First-principles data

compound; symmetry; case; functional; remark; ΔE_sub [eV]
GaIn4Sb5; Cm, No. 8; zinc-on-indium substitution (Zn_In) (site 3 of 4), 1 in 12; PET-OMat-S (machine-learned potential); -; 0.3
epsilon-gallium selenide; -; cadmium-on-gallium substitution (Cd_Ga) (site 1 of 2), 1 in 16; DFT-LDA; -; 1.1
RhTe2; Pa-3; As substituting for Te, 1 in 16; GGA-PBEsol; -; -0.1
lithium hexafluoroarsenate; R-3, No. 148; tin-on-arsenic substitution (Sn_As), 1 in 4; WC; -; 1.1
orthorhombic zinc monoantimonide; Pbca, No. 61; germanium-on-antimony substitution (Ge_Sb), 1 in 16; PET-OMat-S (machine-learned potential); -; 0.5
InSb3Te6; -; arsenic-on-tellurium substitution (As_Te) (site 5 of 6) in a sheet, 1 in 12; PET-MAD-S 1.6 (machine-learned potential); -; 0.6
WMoS3Te; P3m1; In substituting for W, 1 in 4; r2SCAN+D3(BJ); -; 4.2
ZnHgTe2; P3m1, No. 156; arsenic-on-tellurium substitution (As_Te) (next to 1 Hg and 3 Zn), 1 in 18; SevenNet-0 (machine-learned potential); -; 0.7
LaNi4Al; P-6m2; In substituting for Al, 1 in 6; r²SCAN; doubtful: it includes the strain energy of another functional's geometry; 1.0
delafossite CuInO2; R-3m; Hg substituting for In, 1 in 7; GGA-PBEsol; doubtful; 3.5
PdMn3Te4; C2/m, No. 12; nickel-on-manganese substitution (Ni_Mn) (next to 2 Mn and 6 Te), 1 in 12; PET-OMat-S (machine-learned potential); -; 0.0
HfSSe; R3m, No. 160; phosphorus-on-selenium substitution (P_Se) (site 2 of 2), 1 in 8; GGA-PBE; -; 2.2
Ca3Ga8; C2/m; Sn substituting for Ga (site 2 of 4), 1 in 24; PET-OMat-S (machine-learned potential); -; 0.2
In2AsP; P-4m2, No. 115; carbon-on-phosphorus substitution (C_P) (site 1 of 2), 1 in 6; PET-OMAD-S+D3(BJ) (machine-learned potential); -; 3.1
MoTiS2Se2; P3m1, No. 156; phosphorus-on-selenium substitution (P_Se) (next to 3 Ti), 1 in 8; r2SCAN+rVV10; doubtful: it includes the strain energy of another functional's geometry; 1.9
NbTaCN; Pm, No. 6; zirconium-on-niobium substitution (Zr_Nb) (site 3 of 3), 1 in 6; SevenNet-0 (machine-learned potential); -; -1.3